Simulation summary

crystal  space group  case  method  remark  result
Σ21 (111) twist grain boundary in diamond-cubic Si  -  -  DFT (r2SCAN)  -  radius of the largest interstitial hole, to the nearest nucleus 2.68 Å
α-cristobalite SiO2(101) with 4.9 single silanols per nm²  -  surface O atom (bonded to H, and to S of the adsorbate; accepting an H bond from O, donating an H bond to O; 0.5 Å above the adsorbate-free surface's top heavy atom) beside reacted atomic S (turned into HOS (with OH from the slab, on Si)), coverage 0.61 per nm²  HSE06 ΔSCF on r2SCAN+rVV10 geometries  its lab check passed, but had no case like this; other products may be lower  core-level O 1s binding energy (from the vacuum level of the adsorbate-free surface, calibrated to one measured line) 538.63 eV; core-level O 1s binding-energy shift (relative to the substrate's own line) 0.68 eV
amorphous InGaZnO₄ quenched at 3 K/ps  -  O atom (bonded to 4 In; to 4 In and 1 Zn without the defect; 2.67 Å from the defect) at an O vacancy (charge 0; the missing O was bonded to 2 In and 1 Ga; nearest metals Ga at 1.6 Å, In at 1.8 Å, In at 2.4 Å, Ga at 3.3 Å and Zn at 3.4 Å)  DFT (r2SCAN)  such values missed their lab check; a learned potential made the glass  quadrupole coupling C_Q of ¹⁷O -2.83 MHz; field-gradient asymmetry η 0.82
amorphous In-Ga-Zn oxide (In:Ga:Zn = 2:2:1)  -  In atom (bonded to 5 O at 2.06 to 2.26 Å), defect-free, quenched sample 3  LAK on r2SCAN geometries  such values missed their lab check, which had only other elements; a learned potential made the glass  quadrupole coupling C_Q of ¹¹⁵In 277 MHz
gas-phase reaction Rh(cod)Cp → RhCp + cod  -  cod: 1,5-cyclooctadiene  PBE0-D3(BJ)  not checked against measurements  reaction enthalpy at 298 K 353.7 kJ/mol; reaction entropy at 298 K and 1 bar 204 J/(mol K)
hydrogen interstitial (H_i) in amorphous Ga₂O₃  -  model 4 (180 atoms/cell), Fermi level at EC, reservoir ½H₂  HISS  a learned potential made the glass; not checked against measurements; includes a lasting rearrangement of the glass  formation energy at the most stable site (charge -1, as a hydroxyl beside two trapped electrons) -0.61 eV
gaseous IrOF2⁺  -  singlet, cation of: difluorooxoiridium  r2SCAN-D4//ωB97X-D3(BJ)  -  electronic energy of the triplet relative to the singlet 0.11 eV
hydrogenated amorphous silicon carbonitride (SiCN:H) with 39% H (modelled as Si36N22C28H54)  -  reaction Si-CH3 + CH3OH → Si-OCH3 + CH4 of one molecule with one Si-CH3 bond, mean over 3 typical bonds  PBE0-D3(BJ) on r2SCAN+rVV10 geometries  barely checked against measurements; the glass is a bond-switching model; probably about 0.2 eV too low, to judge by coupled cluster on molecules  transition-state energy (relative to the free gas and the empty glass) 1.93 eV; activation barrier (from the molecule's lowest state beside the bond) 2.53 eV
adsorbed layer of CH on Al-terminated Al₃Ti(110)  -  1.4 nm² surface supercell  r2SCAN+rVV10//rev-vdW-DF2  not checked against measurements; the surface itself rearranges; at best metastable in rev-vdW-DF2; may be far too high, as forms that rebuild the surface were set aside  mean formation energy per adsorbate (9.3 per nm², against CH4(g) and H2(g)) 1.66 eV
hydroxylated monoclinic ZrO2(001), with 7.5 bridging OH per nm²  -  reaction O-H* + Ti(OiPr)4 → O-Ti(OiPr)3* + iPrOH (first ligand exchange), 1.07 nm² cell  transition-state theory on rev-vdW-DF2//r2SCAN+rVV10  r2SCAN+rVV10 missed its lab check on barriers; crowded by its periodic images; the products lie above the transition state  log10 of the rate constant of crossing the barrier in s⁻¹ (from the adsorbed state, 100 °C) 11.5; log10 of the rate constant of crossing the barrier in s⁻¹ (from the adsorbed state, 200 °C) 11.7; log10 of the rate constant of crossing the barrier in s⁻¹ (from the adsorbed state, 300 °C) 11.8; log10 of the rate constant of crossing the barrier in s⁻¹ (from the adsorbed state, 400 °C) 11.9
normal Zn-O bond near the interface of a-SiO₂ on a-InGaZnO₄  -  0.6 Å into the amorphous SiO2 from interface 1, total charge 0, reaction: among the atoms of Zn-O + NH3, a step that breaks In-O, In-O, Zn-O, Zn-O, Zn-O, Si-N and N-H and forms In-O, Zn-N, Zn-O, Zn-N and O-H  r2SCAN+rVV10  one path at one site in one model; a more direct path may be much lower; may include a change elsewhere in the stack; not checked against measurements  forward barrier 4.04 eV; reverse barrier 1.74 eV
surface reaction Ta(CH₃)₂Cl₂(a) → Ta(CH₃)₂Cl(a) + Cl(a) on the N termination of ε-TaN(10-11)  -  -  RPBE//rev-vdW-DF2  this method puts whole depositions too far uphill  reaction energy (each species adsorbed separately) -0.95 eV
a-Ga-Zn-O (cation ratio Ga:Zn = 2:1)  -  Ga atom (bonded to 4 O; 3.41 Å from the defect) at an O vacancy (charge 0; the missing O was bonded to 1 Ga and 2 Zn; nearest metals Zn at 1.3 Å, Ga at 1.8 Å, Zn at 2.8 Å, Ga at 3.0 Å and Zn at 3.1 Å)  DFT (r2SCAN)  not checked against measurements; a learned potential made the glass; includes a lasting rearrangement of the glass; with the core hole its sign may differ  initial-state Ga 1s binding-energy shift (relative to its element's mean in the defect-free film) 0.69 eV; initial-state Ga 1s binding-energy shift (relative to the same atom without the defect) 0.01 eV
CH₃NC(CH₃)NCH₂/Co(0001)  -  -  r2SCAN+rVV10//rev-vdW-DF2  the same calculation in rev-vdW-DF2 missed its lab check on binding energies  harmonic free energy of adsorption at 10 Pa (200 °C) -1.19 eV; harmonic free energy of adsorption at 10 Pa (300 °C) -0.90 eV; harmonic free energy of adsorption at 10 Pa (400 °C) -0.61 eV
Pt3Ge2  Cmcm  r2SCAN structure, axes a < c < b  LAK  -  ballistic conductance per area (across the (111) plane) 0.677 ×10¹⁵ S/m²
tin-doped o-HfO₂ (Pbcn), dopant content 12.5% of cation sites  -  fully relaxed, single Hf₂₈Sn₄O₆₄ SQS  r2SCAN+rVV10  -  effective coordination number of Sn 5.9; mean bond length of Sn 2.066 Å; effective coordination number of Hf 5.8; mean bond length of Hf 2.081 Å; effective coordination number of O 2.9; mean bond length of O 2.079 Å
H₂S on an initially clean (100) surface of TiN  -  associative (non-dissociative) adsorption at 0.86 nm⁻²  RPA@PBEsol//r2SCAN+rVV10  not checked against measurements; the program warned about an electronic state  adsorption energy (negative if bound) -0.44 eV
organosilicate glass (SiCOH) with CH3/Si = 2/3 (Si₂₇C₁₈O₄₅H₅₄ model)  -  reaction Si-CH3 + HBr → Si-Br + CH4 of one molecule with one Si-CH3 bond, pre-reactive complex, single site picked for low TS energy, d(Si–C) = 1.83 Å, attacked Si coordination 3 O + 1 C, leaving C coordination 3 H + 1 Si, angles to the bond at C = 110°, 110°, 113°  r2SCAN+rVV10  the glass is a bond-switching model  Bader charge of the attacked Si 3.15 e; Bader charge of the leaving C -0.78 e; Bader charge of the molecule's Br -0.23 e; Bader charge of the transferred H 0.22 e
CH₂C(C)CH₂/Ru(10-11)  -  -  rev-vdW-DF2  this method missed its lab check  formation energy (against CH4(g) and H2(g)) 2.68 eV
HfO2  Pca21  vacancy of O, charge -1, spin 1/2, on the O site with 4 Hf at a mean 2.18 Å, about C1 symmetry, nucleus: Hf with 6 O at 2.10 to 2.22 Å, 3.31 Å from the atom with the most spin  PBEsol on HSE06 geometries  the electron may be partly the host's own  net spin on the atom (in its Voronoi cell) 0.172 electrons
IrAl  Pm-3m, No. 221  Ir–Al vacancy pair  DFT (PBEsol)  the same calculation in r2SCAN missed its lab check on diffusion in compounds; a lower path may exist  migration barrier 2.68 eV; migration barrier counted from the lowest metastable state on its path 2.41 eV
gaseous Ga2(NMe2)4(Me)2  -  from the crystal with space group P21/c, 4 formula units per primitive cell, an ordered model of a disordered crystal  rev-vdW-DF2  -  dipole moment 0.35 D; lowest harmonic wavenumber 25 cm-1; mean Ga-N bond length 1.988 Å; mean Ga-C bond length 1.973 Å
rhodium silicide (RhSi)  P2₁3, No. 198  free-standing [111] NW (diameter 1.04 nm), wire stoichiometry Rh₂₇Si₂₇, 54 atoms in the 1D unit cell  RPBE on rescaled r2SCAN geometries  partly reconstructed from the ideal cut  density of states at the Fermi level 0.577 states/(eV atom)
beta-silicon nitride  -  defect pair of a Si-on-N antisite and the N vacancy (Si_N–V_N), first N site 3-coordinate by Si, mean 1.73 Å, second N site 3-coordinate by Si, mean 1.74 Å, spin-only moments 0 μB (charge +2) and 1 μB (charge +1), charge +2 in a higher-lying local minimum  HISS  from an extrapolated curve; such barriers missed their lab check, and real ones can be far lower  classical capture barrier from the configuration-coordinate curves (electron capture at charge +2) 2.49 eV